DFT results

orthorhombic Au$_{14}$GaMn (Amm2, #38) by r2SCAN -> N(E$_{F}$) including spin-orbit coupling 0.32 per eV per atom